First-principles data

According to r2SCAN+U, TiTaVO₆ (P4₂nm) has an rms atomic displacement of titanium per Cartesian direction at 0 K of 0.042 Å, an rms atomic displacement of tantalum per Cartesian direction at 0 K of 0.030 Å, an rms atomic displacement of vanadium per Cartesian direction at 0 K of 0.037 Å and an rms atomic displacement of oxygen per Cartesian direction at 0 K of 0.055 Å.

According to r2SCAN+rVV10, Ba2Zn2Bi2O (P63/mmc) has an rms atomic displacement of barium per Cartesian direction at 0 K of 0.040 Å, an rms atomic displacement of zinc per Cartesian direction at 0 K of 0.047 Å, an rms atomic displacement of bismuth per Cartesian direction at 0 K of 0.035 Å and an rms atomic displacement of oxygen per Cartesian direction at 0 K of 0.063 Å.

At the DFT-r2SCAN level, BaSi2O5 (C2/c) shows an rms atomic displacement of barium per Cartesian direction at 0 K of 0.040 Å, an rms atomic displacement of silicon per Cartesian direction at 0 K of 0.043 Å and an rms atomic displacement of oxygen per Cartesian direction at 0 K of 0.063 Å.

According to r2SCAN+U+rVV10, CsTiI₃ (C2/c) has an rms atomic displacement of cesium per Cartesian direction at 0 K of 0.058 Å, an rms atomic displacement of titanium per Cartesian direction at 0 K of 0.052 Å and an rms atomic displacement of iodine per Cartesian direction at 0 K of 0.049 Å.